First-principles data

Crystal	Symmetry	System	Theory	Remark	Result
Ba2SrBeO4	P2_1/c	-	r2SCAN+rVV10	-	shear modulus 37 GPa; Young's modulus 96 GPa
CrC16S7F48	Cm	-	r2SCAN+rVV10	-	calculated energy gap 2.54 eV
Y4Si2O7N2	P2_1/c	-	HSE06	-	calculated energy gap 4.98 eV
Co2Pt3Ga	Cmmm	-	r2SCAN	the magnetic order is undecided	net magnetization 0.78 μ_B/atom
Rb2Te	P-3m1	-	r2SCAN+rVV10	-	net magnetization 0.00 μ_B/atom
Ta4TeS7	P63mc	-	r2SCAN+rVV10	-	ρ_calc 7.15 g/cm3; energy relative to competing phases 50 meV/atom; crystal binding energy relative to isolated atoms 5.88 eV/atom; density of states at the Fermi energy 0.22 per eV per atom
Cu5S3	P63/mmc	(0001) surface	r2SCAN	-	surface energy γ 0.10 J/m2
BeAl2O4	Pnma	ion: Cu, by: interstitial, directions: 1	HSE06 (on a learned potential's structures, which DFT didn't relax again where its forces were small, with any size correction from that potential's own relaxations, and in HSE06's lattice)	-	copper interstitial migration energy along the most favorable pathway (HSE06) 1.25 eV
Cr3Ti2WO16	P2_1/m	-	r2SCAN+rVV10	-	heat of formation -2.25 eV/atom
As2S5	Fdd2	-	r2SCAN+rVV10	-	compression modulus 11 GPa
AlTaO4	P3_121	-	an optimally tuned hybrid with spin-orbit coupling	-	calculated energy gap 8.41 eV
cubic Co3O4	-	(311)-oriented surface	r2SCAN+U	may be polar	surface energy γ 2.45 J/m2
KMoTe2	P-1	-	r2SCAN+rVV10	-	shear modulus 30 GPa; Young's modulus 74 GPa
Na4Al3HSi3O12	P-43n	-	r2SCAN	-	shear modulus 32 GPa; Young's modulus 77 GPa
VAs	P63/mmc	-	r2SCAN+rVV10	-	heat of formation -0.56 eV/atom
RhPO4	C2/m	-	TASK	-	calculated difference between the minimum direct gap and the fundamental gap with the TASK functional 0.00 eV